formula, case, method, remark, result
Ge_Ga + H near the interface of amorphous SiO2 on amorphous InGaZnO4, "d_int = 2.5 Å (in a-InGaZnO4, from interface #1)", DFT-HSE06, one site in one model, total spin magnetization in charge state +2 0.00 μB
Si_db (back-bonded to two Si and one Ge) in the vicinity of the interface of a nitrided SiO2 film on Si0.75Ge0.25(110) pseudomorphic to Si, 0.7 Å from interface 1 on the Si0.75Ge0.25 side, DFT-HSE06, one site in one model, "total spin magnetization in charge state +1 0.00 μB; closest-neighbor bond length of the Si atom, to another Si, charge state +1 2.312 angstrom; IAO charge of the Si atom, charge state +1 0.14 e"
Sn_Se in free-standing monolayer 2H-WSe2, -, DFT-HSE06, "such sites, shapes and spins missed their lab check", total spin magnetisation (q = -1) 1 μB; d(Sn–W) to the nearest neighbour at q = -1 2.90 angstrom; QB(Sn) at q = -1 0.28 e; total spin magnetisation (q = -2) 0.0 μB; d(Sn–W) to the nearest neighbour at q = -2 2.84 angstrom; QB(Sn) at q = -2 0.15 e
"undercoordinated Si site (three C neighbors, one dangling bond) to which F has been added near the boundary between SiO2 and 4H-SiC(11-20)", 0.8 Å on the 4H-SiC side of interface 1, DFT-HSE06, one site in one model, "total spin magnetization in charge state +2 0.00 μB; F–Si bond length, the shortest bond of the F atom, in charge state +2 1.574 angstrom; IAO charge of the F atom, charge state +2 -0.50 e"
Al on In's site with added H near the interface of amorphous HfO2 on amorphous In2O3, 6.7 Å into the amorphous In2O3 from interface 1, DFT-HSE06, one site in one model, total spin magnetization in charge state +1 0.00 μB